Calculated properties

the reaction Ru(dmbd)(CO)3* → Ru(CO)3* + dmbd* on Ru(10-15) precovered with 5.9 CO per nm², 1.69 nm² cell, dmbd: 2,3-dimethylbutadiene; harmonic transition-state theory on RPBE//rev-vdW-DF2 (remark: no saddle was found on the path; may be too fast, as any rise to the separated fragments isn't counted); log10 of the forward rate coefficient in s⁻¹ at 200 °C 6.8; log10 of the forward rate coefficient in s⁻¹ at 300 °C 8.2; log10 of the forward rate coefficient in s⁻¹ at 400 °C 9.3